Simulation summary

ordered Hg0.25Zn0.75Te (Pmn21), gap: HSE06, wavelength: 589, thickness: 500
functional: r²SCAN with independent particles and HSE06's gap, where absorption reaches 1 per μm
photon energy at which absorption reaches 1 per μm: 1.73 eV